| compound | case | method | remark | result |
|---|---|---|---|---|
| cubic ZnS | interstitial cobalt atom (Coᵢ), lowest-energy state along the hop path | PBEsol | not checked against measurements | isotropic principal value of the elastic dipole (positive if it expands the crystal) (charge +1, Fermi level at the valence band top) 3.4 eV |
| bare TiN(100) | ordered monolayer of the carboxylic acid C7H5F9O2 (R-COOH → RCOO* + ½ H2, R = 1H,1H,2H,2H-perfluorohexyl), 2.8 molecules per nm², 1 per cell | rev-vdW-DF2 | - | number of gauche bonds in the tails 0 per cell; mean number of bonds to the surface 2 per molecule; mean bond length from the molecule's O to the surface's Ti 2.08 Å |
| cyclo[CH(SiI)CHCHCHCH]* ⟶ (Cp)* + SiI* on Mo₅Si₃(110) with Si termination | - | r2SCAN+rVV10//rev-vdW-DF2 | not checked against measurements; a bond is so stretched that an adsorbate may be little more than its pieces | reaction energy (each species adsorbed separately) 0.53 eV |
| BH₃ on acac-precovered Ir(111) (1.9 acac/nm²) | 1.61 nm² cell, acac: acetylacetonate | rev-vdW-DF2 | - | shortest bond from adsorbate B to surface Ir 2.13 Å; shortest bond from adsorbate H to surface Ir 1.83 Å; B-H bond length within the adsorbate 1.33 Å |